DFT results

MnAl₅ [No. 189] by SevenNet-0 (machine-learned potential) (remark: without LO-TO splitting) → ω_max(Γ) 327 cm^-1
HfZrCuAuSn₄ [No. 25] by MACE-MPA-0 (machine-learned potential) (remark: without LO-TO splitting) → ω_max(Γ) 177 cm^-1
Ni₂Co₄Al₃ [No. 164] by EAM (force field) (remark: without LO-TO splitting) → ω_max(Γ) 339 cm^-1
Mo3Ag4Cu [P2/m] by SevenNet-0 (machine-learned potential) (remark: without LO-TO splitting) → ω_max(Γ) 214 cm^-1